DFT results

Formula; Space group; Case; Functional; Result
Ca3S2Se; P-3m1; -2.4% biaxial strain in the (10-10) plane; r2SCANh; calculated band gap 3.04 eV
monoclinic SrGe5Te6; C2/m; -; DFT (PBEsol); E_form -0.31 eV per atom